DFT results

Formula; Space group; Theory; Valence spin splitting [meV]; Valence spin splitting coefficient α [eV Å]; Conduction spin splitting [meV]; Conduction spin splitting coefficient α [eV Å]
InTlF6; P-31c, no. 163; r2SCAN with spin–orbit coupling; 0.00; 0.00; 0.00; 0.00